Simulation summary

Formula	Space group	Case	Method	Remark	Result	experiment
Al2 N1 P1	R3m	neutral P vacancy defect, 28-atom host supercell	PBE	-	net spin magnetization integrated over the cell 0.986 Bohr magnetons; max. atomic spin moment ms 0.105 Bohr magnetons	-
3R-molybdenum disulphide	R3m	ultrathin sheet, 2-layer	HSE06	doubtful: the step to a band edge, which was taken from another method's bands, may not hold here	calculated minimum direct band gap 2.326 eV	-
Al1 Mn1 Ni2 (110) surface	Fm3̄m	film thickness 4.0 Å	PBEsol	-	surface formation energy 2.04 J/m2	-
β-silicon nitride (0001) surface	-	film thickness 5.8 Å	PBEsol	-	calculated energy band gap 2.33 eV	bulk Si3N4 (amorphous): band gap = 5.0 eV (approximate value)